First-principles data

Q: What does rev-vdW-DF2//r2SCAN+rVV10 give for the reaction C (adatom) + Si (top layer) → C (top layer) + Si (adatom) (incorporation of an adatom) on clean Si(001)-2×1, strained by +1.5% in its plane (2.44 nm² cell) (remark: not checked against measurements; a bare dimer is flat rather than buckled in some state; on this stretched face a flat dimer may be lower)?
A: The incorporation energy E$_{inc}$, negative for favourable incorporation is -0.57 eV.

Q: What does r2SCAN+rVV10 give for the reaction C (adatom) + Ge (top layer) → C (top layer) + Ge (adatom) (incorporation of an adatom) on clean Ge(001)-2×1 (2.56 nm² cell) (remark: not checked against measurements; includes a rearrangement of the surface)?
A: The incorporation energy E$_{inc}$, negative for favourable incorporation is -0.80 eV.

Q: What does rev-vdW-DF2//r2SCAN+rVV10 give for the reaction Bi (adatom) + Si (top layer) → Bi (top layer) + Si (adatom) (incorporation of an adatom) on clean Si(001)-2×1, strained by −1.5% in its plane (2.29 nm² cell) (remark: not checked against measurements)?
A: The incorporation energy E$_{inc}$, negative for favourable incorporation is -0.17 eV.

Task: estimate the HSE06-D3(BJ)//r2SCAN+rVV10 result for the reaction Ge (adatom) + Sb (top layer) → Ge (top layer) + Sb (adatom) (incorporation of an adatom) on clean Si(001)-2×1, with its top layer of Sb (2.36 nm² cell) (remark: not checked against measurements; includes a rearrangement of the surface).
Answer: incorporation energy E$_{inc}$, negative for favourable incorporation 0.29 eV

Task: estimate the r2SCAN+rVV10 result for the reaction In (adatom) + Si (top layer) → In (top layer) + Si (adatom) (incorporation of an adatom) on clean strained Si(001)-(2×1), ε$_∥$ = −1.5% (2.29 nm² supercell) (remark: not checked against measurements).
Answer: incorporation energy E$_{inc}$, negative for favourable incorporation 0.63 eV

Q: What does RPBE//r2SCAN+rVV10 give for the reaction Si (adatom) + Ga (top layer) → Si (top layer) + Ga (adatom) (incorporation of an adatom) on clean (10$\bar{1}$0) face of GaN (1.32 nm² supercell) (remark: not checked against measurements)?
A: The incorporation energy E$_{inc}$, negative for favourable incorporation is -1.75 eV.

Task: estimate the r2SCAN+rVV10 result for the reaction Ga (adatom) + In (top layer) → Ga (top layer) + In (adatom) (incorporation of an adatom) on clean (11$\bar{2}$0) face of InN (1.40 nm² supercell) (remark: not checked against measurements; includes a rearrangement of the surface).
Answer: incorporation energy E$_{inc}$, negative for favourable incorporation -1.42 eV

Q: What does r2SCAN+rVV10 give for the reaction Te (adatom) + Sb (top layer) → Te (top layer) + Sb (adatom) (incorporation of an adatom) on otherwise bare Si(001)-2×1 surface with a full top layer of Sb atoms (2.36 nm² supercell) (remark: not checked against measurements)?
A: The incorporation energy E$_{inc}$, negative for favourable incorporation is 0.72 eV.

Task: estimate the r2SCAN+rVV10 result for the reaction Ga (adatom) + In (top layer) → Ga (top layer) + In (adatom) (incorporation of an adatom) on InP(110) (clean surface) (cell area 1.47 nm²) (remark: not checked against measurements).
Answer: incorporation energy (negative if favourable) -0.63 eV

Task: estimate the RPBE//r2SCAN+rVV10 result for the reaction Ge (adatom) + Al (top layer) → Ge (top layer) + Al (adatom) (incorporation of an adatom) on clean (10$\bar{1}$0) face of AlN (1.23 nm² supercell) (remark: not checked against measurements).
Answer: incorporation energy E$_{inc}$, negative for favourable incorporation 1.22 eV